* tetragonal Cr2RhAu5 (space group #139): DFT-PBEsol frequency of the lowest Γ-point optical mode (negative values denote imaginary frequencies) 60.44 1/cm
* hexagonal Zr2N2Te (space group #194), ε_biax = +2% in the (0001) plane, all other strains zero: PET-MAD-S 1.6 (machine-learned potential) frequency of the lowest Γ-point optical mode (negative values denote imaginary frequencies) 59.68 1/cm
* orthorhombic InAl4Sb5 (space group #44): DFT (r2SCAN) frequency of the lowest Γ-point optical mode (negative values denote imaginary frequencies) 45.29 1/cm, ε∞ (isotropic average) 10.91, directionally averaged long-wavelength refractive index 3.304
* alpha-SnS (space group Pnma), +1.5% biaxial strain in the (001) plane: DFT (r2SCAN) frequency of the lowest Γ-point optical mode (negative values denote imaginary frequencies) 35.77 1/cm
* rhombohedral lithium azide (space group #166): DFT-PBEsol frequency of the lowest Γ-point optical mode (negative values denote imaginary frequencies) 110.9 1/cm, ε∞ (isotropic average) 2.817, directionally averaged long-wavelength refractive index 1.678, birefringence (ne − no) 0.563
* trigonal Hg2SeTe (space group #156), under uniaxial strain of +0.75% in the [1-100] direction: DFT (r2SCAN) frequency of the lowest Γ-point optical mode (negative values denote imaginary frequencies) 15.75 1/cm
* tetragonal Cs4KCuO2Te (space group #123): r²SCAN+D4 frequency of the lowest Γ-point optical mode (negative values denote imaginary frequencies) 21.63 1/cm
* wolframite indium niobate, sheared by +4.5% between the [100] and [010] axes: CAM-B3LYP frequency of the lowest Γ-point optical mode (negative values denote imaginary frequencies) 117.5 1/cm
* cubic LaYAgZn (space group #216): DFT-PBEsol frequency of the lowest Γ-point optical mode (negative values denote imaginary frequencies) 76.89 1/cm, λe-ph 0.664, mean free path le of conduction electrons at 300 K 2.657 nm
* tetragonal Sr2SnAgN (space group #123): hybrid DFT (HSE06) frequency of the lowest Γ-point optical mode (negative values denote imaginary frequencies) -34.32 1/cm
* trigonal CsRbTeF6 (space group #143): SevenNet-l3i5 (machine-learned potential) frequency of the lowest Γ-point optical mode (negative values denote imaginary frequencies) 34.99 1/cm
* rhombohedral Ag2PbSnCl6 (space group #146): PBE0 frequency of the lowest Γ-point optical mode (negative values denote imaginary frequencies) 30.12 1/cm